DFT results

[r2SCAN] Ta4Nb8O28ClF3 [Cmmm], (010)-oriented surface: surface energy = 0.5 J/m2
[r2SCAN] FeAs [P63/mmc], (11-24) surface: surface energy = 0.9 J/m2
[r2SCAN] DyHf4N6 [Cmcm], (001)-oriented surface: surface energy = 2.0 J/m2
[r2SCAN] Ti5Cu3 [P4/mmm], (104)-oriented surface: surface energy = 2.0 J/m2
[r2SCAN] Ni15ZnGe4 [P4/mmm], (103)-oriented surface: surface energy = 2.3 J/m2
[r2SCAN] TmAgPb [P-62m], (11-20) surface: surface energy = 1.0 J/m2
[r2SCAN] PrNi2Si2 [I4/mmm], (001)-oriented surface, spin-unpolarized: surface energy = 1.6 J/m2
[r2SCAN] Rb2HgSnTe4 [I-42m], (110)-oriented surface (remark: may be polar): surface energy = 0.4 J/m2
[r2SCAN] NaCu3Ru4O12 [Im-3], (310)-oriented surface: surface energy = 1.6 J/m2
[r2SCAN] TiVO3 [R3c], (01-12) surface (remark: may be polar): surface energy = 1.5 J/m2
[r2SCAN] YbMn2Sb2 [P-3m1], (10-11)-oriented surface: surface energy = 0.5 J/m2
[r2SCAN] sigma-phase Nb2Pt, (310)-oriented surface: surface energy = 2.5 J/m2
[r2SCAN] Ti4TaMo [C2/m], (10-1)-oriented surface: surface energy = 2.2 J/m2
[r2SCAN] Ag2MgSiSe3S [Pc], (010)-oriented surface: surface energy = 0.3 J/m2
[r²SCAN+rVV10] MgCdTe2 [I-42d], (102) surface: surface energy = 0.4 J/m2
[r²SCAN+U] YCrTeO6 [P-31c], (10-12)-oriented surface: surface energy = 1.3 J/m2
[r2SCAN] NaBa7W8O32 [I-4], (112)-oriented surface: surface energy = 0.5 J/m2
[r²SCAN+rVV10] Hg7In32TcSe24 [P1], (101) surface: surface energy = 0.4 J/m2
[r²SCAN+rVV10] double perovskite Ba2InNbO6, (100)-oriented surface: surface energy = 1.4 J/m2
[r2SCAN] CdSnGeAsP [P1], (001)-oriented surface: surface energy = 0.6 J/m2
[PBEsol] MgNi3C [Pm-3m], (111)-oriented surface, spin-unpolarized: surface energy = 1.9 J/m2
[r2SCAN] ZrMn4Al8 [I4/mmm], (101) surface: surface energy = 1.7 J/m2
[r²SCAN+U] α-Fe2O3 [R-3c], (10-14) surface: surface energy = 1.5 J/m2; vs experiment: Fe2O3 (R-3c): mean surface energy = 1.357 J/m²
[r2SCAN] Ni2PtSi4 [C2/m], (310)-oriented surface, spin-unpolarized: surface energy = 1.6 J/m2